Simulation summary

Formula	Symmetry	System	Theory	Remark	DOS within ~0.4 eV of E_F [states/eV per atom]
SrIr2SnSb	P4/nmm	-	rSCAN	-	0.555
TiCoSi	P-62m	Ni replacing Co, 1 of 9 replaced	optB88-vdW	-	0.717
La2IrRh3Ga4	P-4m2	neutral missing Ga atom (next to 1 Ga, 2 Ir and 2 Rh), 30 atoms/cell	DFT-PBEsol	-	0.511
Sc3TiN4	Cmmm	-	OFR2	-	0.193
Ti2Pt3Pd3	P63/mmc	-	BEEF-vdW	-	0.426
WSi5C6	Pmm2	neutral missing W atom, 48 atoms/cell	DFT-PBEsol	-	0.186
YGa3	Pm-3m	La replacing Y, 1 of 8 replaced	DFT-PBEsol	doubtful	0.360
ZrTiCoNiGe2	Pm	-	DFT (LDA)	-	0.738